crystal	symmetry	method	result
Sr3Pd2Ga3	Cmcm	r2SCAN	reflectance at 450 nm 51 %; reflectance at 550 nm 57 %; reflectance at 633 nm 59 %; reflectance at 650 nm 59 %
Cs2PbPdCl6	Fm-3m	r2SCAN+rVV10	distance to the convex hull 24 meV atom⁻¹; E_coh 3.31 eV/atom; ρ_calc 4.44 g/cm³; energy of formation including the spin-orbit interaction -1.586 eV/atom
ScAgZn11	C2/m	r2SCAN	imaginary dielectric function ε2 (interband only) at 0.5 eV 84; imaginary dielectric function ε2 (interband only) at 0.75 eV 54; imaginary dielectric function ε2 (interband only) at 1 eV 43; imaginary dielectric function ε2 (interband only) at 1.25 eV 29; imaginary dielectric function ε2 (interband only) at 1.5 eV 25; imaginary dielectric function ε2 (interband only) at 2 eV 25
Ir2NiGa	P4/mmm	r2SCAN	shortest Ir–Ga distance 2.57 Å; shortest Ir–Ni distance 2.57 Å